ωB97M-V//ωB97X-D3(BJ) run on the gas-phase dissociation GaH(OEt)⁺ → GaH⁺ + OEt (remark: not checked against measurements; a structure keeps a stray imaginary mode) finished: E_diss at 0 K = 3.76 eV
ωB97M-V//ωB97X-D3(BJ) run on formation of the RuCl⁻ product ion from gas-phase RuCl(NH2)⁻ by NH2 loss (remark: not checked against measurements) finished: E_diss at 0 K = 3.62 eV
ωB97M-V//ωB97X-D3(BJ) run on gas-phase fragmentation of the CBr3I⁻ anion to Br⁻ and neutral CBr2I (remark: not checked against measurements) finished: E_diss at 0 K = 0.78 eV
ωB97M-V//ωB97X-D3(BJ) run on gas-phase dissociation CF3CH=CHF⁺ → CHFCHCF2⁺ + F, parent molecule: (E)-1,3,3,3-tetrafluoropropene (remark: not checked against measurements) finished: E_diss at 0 K = 1.80 eV
ωB97M-V//ωB97X-D3(BJ) run on gas-phase dissociation SiMe3(OAc)⁻ → SiMe3⁻ + OAc (remark: not checked against measurements; the ion is at best metastable) finished: E_diss at 0 K = 3.54 eV
ωB97M-V//ωB97X-D3(BJ) run on the gas-phase dissociation WCp(CO)(NO)⁻ → W(CO)(NO)⁻ + Cp (remark: not checked against measurements; spin-contaminated) finished: E_diss at 0 K = 5.00 eV
ωB97M-V//ωB97X-D3(BJ) run on gas-phase dissociation Zr(NCO)(OMe)3⁻ → Zr(OMe)3 + NCO⁻ (remark: not checked against measurements) finished: E_diss at 0 K = 1.79 eV
ωB97M-V//ωB97X-D3(BJ) run on unimolecular decomposition IrOI⁻ → O + IrI⁻ in vacuum (remark: not checked against measurements; a ground state's spin is unsure) finished: E_diss at 0 K = 5.51 eV
ωB97M-V//ωB97X-D3(BJ) run on reaction InClI2⁺(g) → InI2⁺(g) + Cl(g) (remark: not checked against measurements) finished: E_diss at 0 K = 1.50 eV
ωB97M-V//ωB97X-D3(BJ) run on gas-phase fragmentation of the CHFBr⁻ anion to H⁻ and neutral CFBr (remark: not checked against measurements) finished: E_diss at 0 K = 3.82 eV
ωB97M-V//ωB97X-D3(BJ) run on MgFCl⁺ → F⁺ + MgCl in the gas phase (remark: not checked against measurements) finished: E_diss at 0 K = 11.92 eV
ωB97M-V//ωB97X-D3(BJ) run on the gas-phase dissociation ZrCl4(NCMe)⁻ (in loosely held pieces) → ZrCl4⁻ + MeCN, NCMe: acetonitrile (remark: not checked against measurements) finished: E_diss at 0 K = 0.41 eV
ωB97M-V//ωB97X-D3(BJ) run on gas-phase dissociation CF3CF=CH2⁻ → CF3⁻ + CH2=CF, parent molecule: 2,3,3,3-tetrafluoropropene (remark: not checked against measurements; the ion is at best metastable) finished: E_diss at 0 K = 2.42 eV
ωB97M-V//ωB97X-D3(BJ) run on gas-phase dissociation ZrCpH⁻ → ZrH⁻ + Cp (remark: not checked against measurements; a ground state's spin is unsure) finished: E_diss at 0 K = 4.42 eV
ωB97M-V//ωB97X-D3(BJ) run on gas-phase dissociation ZnCl2(NCMe)⁺ → ZnCl2 + MeCN⁺, NCMe: acetonitrile (remark: not checked against measurements) finished: E_diss at 0 K = 2.89 eV
ωB97M-V//ωB97X-D3(BJ) run on gas-phase dissociation Zr(OMe)⁻ → Zr + OCH3⁻ (remark: not checked against measurements; an atom's spin-orbit lowering may be too small) finished: E_diss at 0 K = 3.60 eV
ωB97M-V//ωB97X-D3(BJ) run on reaction MoO2⁺(g) → MoO⁺(g) + O(g) (remark: not checked against measurements; a ground state's spin is unsure) finished: E_diss at 0 K = 5.15 eV
ωB97M-V//ωB97X-D3(BJ) run on gas-phase dissociation GaH2(NMe2)⁻ → GaH(NMe2)⁻ + H (remark: not checked against measurements; the ion is at best metastable) finished: E_diss at 0 K = 2.08 eV
ωB97M-V//ωB97X-D3(BJ) run on formation of the Al(NCO)⁻ product ion from gas-phase Al(NCO)2⁻ by NCO loss (remark: not checked against measurements) finished: E_diss at 0 K = 5.39 eV
ωB97M-V//ωB97X-D3(BJ) run on gas-phase dissociation Ir(acac)3⁻ → Ir(acac)2⁻ + acac, acac: acetylacetonato (remark: not checked against measurements; the ion is at best metastable) finished: E_diss at 0 K = 2.28 eV
ωB97M-V//ωB97X-D3(BJ) run on the gas-phase dissociation Rh(Me-amd)(CO)2⁻ → Rh(CO)2⁻ + Me-amd, Me-amd: N,N'-dimethylacetamidinato (remark: not checked against measurements) finished: E_diss at 0 K = 2.24 eV
ωB97M-V//ωB97X-D3(BJ) run on unimolecular decomposition NbOCl3⁻ → O + NbCl3⁻ in vacuum (remark: not checked against measurements; unsure, as CCSD(T) disagrees) finished: E_diss at 0 K = 7.46 eV
ωB97M-V//ωB97X-D3(BJ) run on gas-phase dissociation AlH2(iPr)⁻ → AlH(iPr)⁻ + H (remark: not checked against measurements) finished: E_diss at 0 K = 2.73 eV
ωB97M-V//ωB97X-D3(BJ) run on HCN⁺ → N⁺ + CH in the gas phase, parent molecule: hydrogen cyanide (remark: not checked against measurements) finished: E_diss at 0 K = 10.80 eV
ωB97M-V//ωB97X-D3(BJ) run on CO⁺ formation by elimination of neutral IrH from gas-phase IrH(CO)⁺ (remark: not checked against measurements; includes a large, rough spin-orbit shift) finished: E_diss at 0 K = 8.22 eV
ωB97M-V//ωB97X-D3(BJ) run on reaction HfBr⁺(g) → Hf⁺(g) + Br(g) (remark: not checked against measurements; includes a large, rough spin-orbit shift; spin-contaminated; an atom's spin-orbit lowering may be too small) finished: E_diss at 0 K = 3.79 eV
ωB97M-V//ωB97X-D3(BJ) run on reaction SiCl2(NH2)⁺(g) → SiCl(NH2)⁺(g) + Cl(g) (remark: not checked against measurements) finished: E_diss at 0 K = 4.72 eV
ωB97M-V//ωB97X-D3(BJ) run on gas-phase dissociation WCp2H⁺ → WCp2⁺ + H (remark: not checked against measurements) finished: E_diss at 0 K = 2.86 eV
ωB97M-V//ωB97X-D3(BJ) run on gas-phase dissociation SnF4(OMe2)⁺ (in loosely held pieces) → SnF4 + Me2O⁺ (remark: not checked against measurements) finished: E_diss at 0 K = 0.27 eV
ωB97M-V//ωB97X-D3(BJ) run on MoF2⁺ → F⁺ + MoF in the gas phase (remark: not checked against measurements) finished: E_diss at 0 K = 14.02 eV
ωB97M-V//ωB97X-D3(BJ) run on unimolecular decomposition LuF3⁻ → F + LuF2⁻ in vacuum (remark: not checked against measurements) finished: E_diss at 0 K = 6.14 eV
ωB97M-V//ωB97X-D3(BJ) run on gas-phase dissociation CuH(dmap)⁺ (rearranged) → CuH + dmap⁺ (rearranged), dmap: 1-dimethylamino-2-propoxo (remark: not checked against measurements) finished: E_diss at 0 K = 2.26 eV